* AlGaMnTe3Se [Pmn2_1, No. 31]: r2SCANh density 4.80 g/cm³, energy above competing phases 41 meV/atom
* Ni3EuN3 [R-3, No. 148]: r²SCAN energy of formation -0.3 eV/atom